DFT results

bare TiN(100), Mo(CO)6 adsorbed on a full inhibitor layer of 1-hexyne (bound by BuCCH → C6H9* + ½ H2; 5.6 per nm²), less one molecule per cell,, 1.78 nm² cell, gas at 10 Pa by transition-state theory on rev-vdW-DF2//r2SCAN+rVV10 (remark: not checked against measurements; with estimated vibrations) -> log10 of the equilibrium fractional coverage by the intact molecule, ignoring reactions (250 °C) -8.5
a-Al₂O₃ with 7.2 F/nm², tricarbonyl(trimethylenemethane)ruthenium adsorbed on a full inhibitor layer of aniline (bound by aniline → aniline*; 0.9 per nm²), 1.11 nm² supercell by optB88-vdW//r2SCAN+rVV10 (remark: not checked against measurements; one patch of a glass that a learned potential made; the slab has a lower form) -> molecular adsorption energy (negative if bound) -0.87 eV
hydroxylated m-HfO₂(1̄11) (2.3 terminal OH/nm², 2.3 bridging OH/nm²), reaction [C6H6N]* + HfCl4 → Cl* + [C6H6N]HfCl3 at a full inhibitor layer of aniline (bound by aniline + OH* → C6H6N* + H2O; 4.6 per nm²), 1.31 nm² supercell by HSE06-D3(BJ)//r2SCAN+rVV10 (remark: not checked against measurements; a higher saddle may lie on the way; an unconfirmed saddle) -> transition-state energy (relative to the separated reactants) 2.16 eV, activation barrier (from the adsorbed state) 2.63 eV
a-SiO₂ (4.1 Si-CH₃/nm²), bis(cyclopentadienyl)ruthenium adsorbed, 1.45 nm² supercell by transition-state theory on ωB97M-V//r2SCAN+rVV10 (remark: not checked against measurements; one patch of a glass that a learned potential made; the slab may have a lower form) -> Arrhenius activation energy of molecular desorption (250 °C) 0.50 eV, log10 of the rate constant of molecular desorption in s⁻¹ (150 °C) 10.2, log10 of the rate constant of molecular desorption in s⁻¹ (250 °C) 11.4, log10 of the rate constant of molecular desorption in s⁻¹ (350 °C) 12.2, log10 of the rate constant of molecular desorption in s⁻¹ (450 °C) 12.7
bare W(110) slab, inhibitor layer of 1,2-ethanedithiol (bound by ethanedithiol → C2H5S2* + ½ H2), 1.48 nm² supercell by r2SCAN+rVV10 (remark: this method missed its lab check on layers' densities and losses; a denser layer of further products may form) -> saturation coverage (until sites run out or further molecules gain over 2.0 eV less than the first) 3.4 molecules per nm²
bare Ru(0001), reaction [C6H15O3Si]* + HfCp2Me2 → Me* + [C6H15O3Si]Hf(C5H5)2Me* (HfCp2Me2 = bis(cyclopentadienyl)dimethylhafnium) at a full inhibitor layer of trimethoxy(propyl)silane (bound by Si(nPr)(OMe)3 → SiC6H15O3* + ½ H2; 1.9 per nm²), 1.57 nm² cell by r2SCAN+rVV10 (remark: not checked against measurements; an unconfirmed saddle) -> transition-state energy (relative to the separated reactants) 0.64 eV, activation barrier (from the adsorbed state) 1.33 eV
bare Cu(111) slab, reaction AlEt3 → AlEt2* + Et* (AlEt3 = triethylaluminium) at a full inhibitor layer of butanethiol (bound by BuSH → C4H9S* + ½ H2; 6.1 per nm²), 1.48 nm² slab cell, gas phase at 10 Pa by transition-state theory on r2SCAN+rVV10 (remark: not checked against measurements; a higher saddle may lie on the way; a surface atom is drawn up, over an unknown barrier; an inhibitor lifts off the surface, over an unknown barrier; from a constrained structure, not a true saddle; includes a rearrangement of the surface; the inhibitors move aside, over an unknown barrier; the product can fall back, so it assumes a further step that takes 1 s; the top may be a constrained point on the way into the layer; with estimated vibrations) -> log10 of the net rate per site in s⁻¹, ignoring competing reactions (150 °C) -36.4, log10 of the net rate per site in s⁻¹, ignoring competing reactions (250 °C) -32.0, log10 of the net rate per site in s⁻¹, ignoring competing reactions (350 °C) -29.0
Si(100)(2×1) saturated with one OH/H pair per dimer (all OH on one side of the row), tricarbonyl(trimethylenemethane)ruthenium adsorbed on a full inhibitor layer of (dimethylamino)trimethylsilane (bound by SiMe3(NMe2) + H* → SiC3H9* + C2H7N; 3.4 per nm²), less one molecule per cell,, 1.18 nm² supercell by HSE06-D3(BJ)//r2SCAN+rVV10 (remark: not checked against measurements) -> molecular adsorption energy (negative if bound) -0.79 eV
amorphous MoO₃ slab with a surface OH density of 4.1 per nm², modeling the native oxide on molybdenum, reaction O-H* + Ru(tmm)(CO)3 → O-Ru(CO)3(tmm·H)* (Ru(tmm)(CO)3 = tricarbonyl(trimethylenemethane)ruthenium) at a full inhibitor layer of aniline (bound by aniline + OH* → C6H6N* + H2O; 2.7 per nm²), less one molecule per cell,, 1.46 nm² slab cell, gas phase at 10 Pa by transition-state theory on rev-vdW-DF2//r2SCAN+rVV10 (remark: not checked against measurements; a structure isn't fully relaxed; from a constrained structure, not a true saddle; one patch of a glass that a learned potential made; with estimated vibrations) -> log10 of the reverse rate constant in s⁻¹ (250 °C) 8.8
OH-terminated a-WO₃ (4.1 OH/nm²) as a model for tungsten native oxide, H2O adsorbed on a full inhibitor layer of 3-hexyne (bound by hexyne + H* → C6H11*; 2.7 per nm²), 1.46 nm² slab cell, gas phase at 10 Pa by transition-state theory on HSE06-D3(BJ)//r2SCAN+rVV10 (remark: r2SCAN+rVV10 missed its lab check on layers' densities and losses; one patch of a glass that a learned potential made) -> log10 of the equilibrium fractional coverage by the intact molecule, ignoring reactions (250 °C) -8.7
bare (001) surface of tetragonal β-Mo₂N-type W₂N, reaction MoCl5 → MoCl4* + Cl*, 1.46 nm² supercell by RPBE//r2SCAN+rVV10 (remark: not checked against measurements; its electronic state is in doubt; the slab has a lower form) -> reaction energy (from the separated reactants to the adsorbed products, with the surface annealed) -4.68 eV
bare Pt(111) slab, reaction Ru(tmm)(CO)3 → Ru(tmm)(CO)3* (between the inhibitors; Ru(tmm)(CO)3 = tricarbonyl(trimethylenemethane)ruthenium) at a full inhibitor layer of pyridine (bound by pyridine → C5H4N* + ½ H2; 4.2 per nm²), less one molecule per cell,, 1.67 nm² slab cell, gas phase at 10 Pa by transition-state theory on optB88-vdW//r2SCAN+rVV10 (remark: not checked against measurements; from a constrained structure, not a true saddle; the inhibitors move aside, over an unknown barrier; the top may be a constrained point on the way into the layer; with estimated vibrations) -> log10 of the rate constant of the reaction from the adsorbed state in s⁻¹ (250 °C) 0.8
Si₀.₅Ge₀.₅(100)-(2×1) with the dangling bond of each dimer atom saturated by one H, reaction Si-H* + PH2(tBu) → Si-PH(tBu)* + H2 (PH2(tBu) = (tert-butyl)phosphine), 1.22 nm² supercell by optB88-vdW//r2SCAN+rVV10 (remark: not checked against measurements; one random arrangement of the alloy) -> reaction energy (from the separated reactants to the separated products) -0.50 eV
a-Si₃N₄ with 4.3 NH₂/nm² and 4.3 NH/nm², Mo(C6H6)2 adsorbed on a full inhibitor layer of acetylacetone (enol) (bound by Hacac + NH2* → C5H7O2* + NH3; 3.4 per nm²), 1.16 nm² supercell by r2SCAN+rVV10 (remark: not checked against measurements; a structure isn't fully relaxed; one patch of a glass that a learned potential made; the slab has a lower form) -> molecular adsorption energy (negative if bound) -0.62 eV
Mo(110), with half a layer of O in threefold hollows (2×1), reaction Ru(dmbd)(CO)3 → C9H9O3Ru* + H* (by C-H scission, on the surface's metal atoms; Ru(dmbd)(CO)3 = tricarbonyl(2,3-dimethylbutadiene)ruthenium), 1.12 nm² cell, gas at 10 Pa by transition-state theory on rev-vdW-DF2//r2SCAN+rVV10 (remark: this method missed its lab check on sticking probabilities) -> log10 of the reverse rate constant in s⁻¹ (250 °C) 9.3, log10 of the reaction probability per collision (250 °C) -5.1